First-principles data

| Formula | Case | Theory | Remark | Result |
|---|---|---|---|---|
| Mg at the Σ5 (210)[001] symmetric tilt grain boundary in fcc Al | substituted for Al, areal solute concentration 1.12 atoms/nm² | LAK + Landauer transport | the same calculation in r2SCAN missed its lab check on pure metals' clean boundaries; may not be converged | added area-specific resistance vs. the undoped boundary 0.046 fΩ m²; area-specific resistance 0.495 fΩ m²; mean electron reflection probability 40.7 %; ballistic Landauer conductance per unit area 0.8210 ×10¹⁵ S/m² |
| an extra Mg atom in amorphous WO3 | charge +2, mean over cells | DFT-r2SCAN | a learned potential made the glass | Bader atomic charge of Mg at the migration starting point 1.79 e; total magnetic moment in the initial state of migration 0.0 μB; distance from Mg to its nearest atom at the start of migration 1.96 Å; strain energy of the glass in the initial state of migration 1.54 eV |
| aqueous cleavage of the Si-H bond of SiH2(CH3)-H (a cluster model of hydrogen-rich SiC or SiCO) by F⁻ | explicit solvation by 3 further H2O, 1 mol dm⁻³ etchant, associative mechanism as an alternative to the lowest route found | DLPNO-CCSD(T)/CBS//B3LYP-D4 plus ωB97M-V/SMD solvation | this method missed its lab check; rough, as a constrained structure stands in for a saddle | overall free-energy barrier ΔG‡ (25 °C, largest climb from the reactants or any earlier minimum) 120.6 kJ/mol |
| antiferrodistortive SrTiO<sub>3</sub> | Ni substituting for Ti (NiTi), spin magnetic moments of 1 and 2 μB in charge states -1 and -2, respectively | DD-r2SCAN | one charge is never the lowest (negative U); depends on the cell's size; may include a distortion of the host itself; such values missed their lab check | photoluminescence linewidth at 0 K for recombination of a conduction-band electron with the defect in charge state -1 0.60 eV |
| Cl interface diffusion at the Cu(111) ∥ β-Si<sub>3</sub>N<sub>4</sub>(0001) CSL interface | 9:1 coincidence cell, rotation angle 0°, Si<sub>3</sub>N<sub>4</sub> strained by -0.3% and -0.3% | DFT-r2SCAN | this method missed its lab check; an idealized interface | energy of substitutional Cl relative to the lowest-energy Cl configuration there 0.17 eV; relative stability of the Cl_Cu–V_Cu pair (energy above the most stable Cl state there) 0.00 eV; energy difference between the Cl interstitial or interstitialcy and the most stable state of Cl there 0.61 eV |
| the aqueous cleavage of the Si-O bond of Si(NH2)(OH)2-OSiH3 (a cluster model of silicon oxynitride) by HO2⁻ (keeping its O-O bond) | 3 further explicit waters, etchant at 1 mol/L, associative path | DLPNO-CCSD(T)/CBS//B3LYP-D4 plus ωB97M-V/SMD solvation | this method missed its lab check | Gibbs free energy of the reactant complex relative to the separated reactants at 25 °C -2.4 kJ/mol; ΔG at 25 °C from the separated reactants to the first transition state (Si–O bond formation with hydrogen transfer) 45.5 kJ/mol; ΔG of the first intermediate (adduct) vs. separated reactants at 25 °C 9.0 kJ/mol; Gibbs energy ΔG of transition state 2 (transfer of hydrogen) relative to the infinitely separated reactants at 25 °C 23.2 kJ/mol; relative Gibbs energy of the adduct INT2 (25 °C, separated reactants as zero) 1.6 kJ/mol; TS3 free energy referenced to the free reactants (Si-O bond making, 25 °C) 37.4 kJ/mol |
| amorphous SiO<sub>2</sub> with 4.1 OH/nm² | band of the C-C stretch of CH3 bonded to C (mixed with the C-C stretch of CH2 bonded to C and Si; one mode per cell) at the reacting site after the step O-H* + Si(nPr)(OMe)3 → O-Si(nPr)(OMe)2* + MeOH, cell area 1.5 nm² | DFT-PBEsol | one small patch, and a learned potential made the glass; another conformer than in r2SCAN+rVV10; the product may have lower forms | avg. bond length (stretching bonds) 1.521 Å |
| 6-atom Au cluster on β-Si<sub>3</sub>N<sub>4</sub>(10-10) with 4.5 NH<sub>2</sub> and 4.5 NH per nm² | most stable configuration found, no reaction with the surface | DFT-PBEsol | the same calculation in r2SCAN+rVV10 missed its lab check; may include a change of the surface itself | cluster binding energy per atom vs. separated adatoms on the surface (positive = bound) 1.50 eV; energy required to detach a single atom from the cluster onto the bare surface as an isolated adatom 2.21 eV |